When a (110)-oriented Ba5Sr4In4 surface (I4/m, No. 87) (Ba-terminated, with In beneath) is calculated with DFT (r2SCAN), the surface energy σ is 0.6 J m-2.
We ran DFT (r2SCAN) on a (010)-oriented B-type gadolinium disilicate surface (terminated by O (out of 3 O), with O, 2 O (out of 3 O) and Si beneath, from the bulk band edges) and found that its EA is 3.1 eV.
When Mg on Al's site in Sr2AlNbO6 (Fm-3m) (in the growth that favours it most) is calculated with r²SCAN with HSE06 band edges (remark: further charges may be stable), the energy of defect formation with the Fermi level at the gap centre is -0.15 eV.
We ran DFT (r2SCAN) on a (110)-oriented Zr4GaSi surface (I422, No. 97) (terminated by 2 Zr, with Zr beneath and, on the other side, Zr-terminated, with GaSi beneath) and found that its avg. surface energy γ_s is 2.16 J m-2 and its average isotropic surface stress (positive = tensile) is 1.7 N/m.
We ran PBE0 on Al on Ga's site next to a vacancy of Ga in InGaZnO4 (P2/m) (an ordered alloy) (remark: Al_Ga–v_Ga can rearrange into a lower defect; v_Ga can rearrange into a lower defect) and found that its binding energy E_b (Al_Ga^0 + Va_Ga^-3 -> (Al_Ga–Va_Ga)^-3, > 0 is attractive) is 0.05 eV.
When a (001)-oriented Mg4TeSe2S surface (P-4m2, No. 115) (terminated by half a plane of Te, with Mg beneath, from the bulk band edges) is calculated with hybrid DFT (HSE06), the ionisation energy is 7.5 eV.
When a (100)-oriented Mg2B25 surface (P-4n2, No. 118) (terminated by 2 B, with 2 B and B beneath) is calculated with DFT (r2SCAN), the electron work function is 4.9 eV.
When the point defect Va_Pt in double perovskite La2MgPtO6 (under the most favorable growth conditions for the defect) is calculated with r²SCAN with HSE06 band edges (remark: further charges may be stable), the energy of defect formation with the Fermi level at the gap centre is 1.47 eV.
When Tb on Mg's site in Mg2AsN3 (Cmc21) is calculated with hybrid DFT (HSE06) (remark: 4f levels left out), the (+1/−1) level relative to the valence band maximum is 3.61 eV and the (+1/−1) level's depth below the conduction band minimum is 0.49 eV.
When the (111) face of AgBiFe2O6(O2) (P1, No. 1) (terminated by half a plane of O, with O beneath and, on the other side, O-terminated, with half a plane of O and FeO beneath) is calculated with DFT (r2SCAN), the avg. surface energy γ_s is 0.62 J m-2 and the average isotropic surface stress (positive = tensile) is 1.0 N/m.
We ran DFT (r2SCAN) on Cu3GaAl2Se6 (C2, No. 5) and found that its nearest-neighbour bond length d(Al–Se) is 2.40 Å, its nearest-neighbour bond length d(Cu–Se) is 2.41 Å and its nearest-neighbour bond length d(Ga–Se) is 2.43 Å.
When a (001)-oriented BaCF surface (C2/m, No. 12) (F-terminated, with Ba beneath) is calculated with DFT (r2SCAN), the mean in-plane tensile surface stress is 1.0 N/m.
We ran hybrid DFT (HSE06) on the point defect Mn_Zn in CsErZnSe3 (Cmcm, No. 63) (remark: 4f levels left out) and found that its (0/−1) level relative to the valence band maximum is 3.05 eV and its (0/−1) level's depth below the conduction band minimum is 0.00 eV.
When the (013) surface of Sc3Mg4Al (Immm) (ending in Sc over Mg) is calculated with DFT (r2SCAN), the electron work function is 3.2 eV.
We ran hybrid DFT (HSE06) on the point defect H_i in tetragonal dysprosium orthoniobate (remark: further charges may be stable; 4f levels left out) and found that its (+1/−1) level relative to the valence band maximum is 4.14 eV and its (+1/−1) level's depth below the conduction band minimum is 1.32 eV.
When a (100)-oriented CsCl-type LaHg surface (terminated by half a plane of Hg, with La beneath) is calculated with DFT (r2SCAN), the electron work function is 3.7 eV.
We ran hybrid DFT (HSE06) on the point defect Mo_Hf in beta-hafnium molybdate and found that its (+2/+1) level relative to the valence band maximum is 2.12 eV, its (+2/+1) level's depth below the conduction band minimum is 2.26 eV, its (+1/0) level relative to the valence band maximum is 2.83 eV and its (+1/0) level's depth below the conduction band minimum is 1.55 eV.
We ran DFT (r2SCAN) on the (130) surface of RbOH (Cmc21) (ending in RbH over O) and found that its H surface-atom displacement along the outward normal, referenced to the slab center is 0.13 Å and its Rb surface-atom displacement along the outward normal, referenced to the slab center is -0.21 Å.
We ran DFT (r2SCAN) on a (001)-oriented MnP-type molybdenum monoarsenide surface (Pnma, No. 62) (As-terminated, with Mo beneath) and found that its mean in-plane tensile surface stress is 2.0 N/m.
When a (10-11)-oriented Zr3Al3C5 surface (P6_3/mmc, No. 194) (ZrAlC-terminated, with AlC beneath) is calculated with DFT (r2SCAN), the electron work function is 4.4 eV.
When the point defect Va_Mg in SrMgGe (Pnma, No. 62) (under the most favorable growth conditions for the defect) is calculated with r²SCAN with HSE06 band edges, the formation energy E_f of the defect with charge 0 for a Fermi level at the top of the valence band is 1.26 eV, the formation energy E_f of the defect with charge -1 for a Fermi level at the top of the valence band is 1.27 eV and the formation energy E_f of the defect with charge -2 for a Fermi level at the top of the valence band is 1.30 eV.
When the (001) surface of Ba2DyCu3O7 (Pmmm) (ending in Cu over 2 O) is calculated with DFT (r2SCAN), the electron work function is 5.7 eV.
When the point defect Ge_i in Ba2Ge (Pnma, No. 62) is calculated with r²SCAN with HSE06 band edges (remark: further charges may be stable), the (+1/0) level relative to the valence band maximum is 0.08 eV, the (+1/0) level's depth below the conduction band minimum is 0.24 eV, the (0/−1) level relative to the valence band maximum is 0.24 eV and the (0/−1) level's depth below the conduction band minimum is 0.07 eV.
When C migration by the interstitial mechanism in HfSiO4 (I41/amd) (zircon-type, charge -2) is calculated with DFT (r2SCAN), the E_m along [1 0 0] is 1.26 eV and the upper bound on the 3D migration barrier is 1.40 eV.
We ran DFT (r2SCAN) on the (011) surface of Ho2FeC4 (Ibam) (ending in C over HoC) and found that its surface energy σ is 1.7 J m-2.
When a (100)-oriented Ba3GaSb3 surface (Pnma, No. 62) (terminated by 3 Ba (out of Ba3Sb3), with 3 Sb (out of Ba3Sb3), 2 Ga, Ba3Sb3, Ba3Sb3, 2 Ga, Ba3Sb3, Ba3Sb3 and 2 Ga beneath) is calculated with r²SCAN+rVV10, the calculated electronic band gap of the surface is 0.57 eV.
When a (101)-oriented Sr2IrN2 surface (I4/mmm, No. 139) (Sr-terminated, with N beneath) is calculated with DFT (r2SCAN), the surface energy σ is 1.0 J m-2.
We ran DFT (r2SCAN) on a (010)-oriented Ca3MgPd3 surface (Cmcm, No. 63) (terminated by 2 Ca, with Pd and 2 Pd beneath) and found that its mean in-plane tensile surface stress is 0.9 N/m.
We ran PBE0 on the (Va_O + Va_Si) complex in zircon-type ZrSiO4 (remark: the host may rearrange around v_O–v_Si(+1); v_O–v_Si can rearrange into a lower defect) and found that its (+1/−2) level relative to the valence band maximum is 2.83 eV.
When a (10-1)-oriented AgMo6Te6 surface (C2/m, No. 12) (Te-terminated, with Te, Ag and Mo beneath) is calculated with r²SCAN+rVV10, the electron work function is 4.5 eV.
We ran DFT (r2SCAN) on a (110)-oriented Mn2FeGe surface (F-43m, No. 216) (Mn2FeGe-terminated, with Mn2FeGe beneath) and found that its magnetization integrated within the sphere around each topmost Mn atom is 3.72 μB and its magnetization integrated within the sphere around each topmost Fe atom is 2.77 μB.
When a disordered solid solution of GdxY1−xAlO3 (x = 0.75) (Pnma, No. 62) is calculated with DFT (r2SCAN), the mean magnitude of m_s(Gd) inside atomic spheres is 6.86 μB.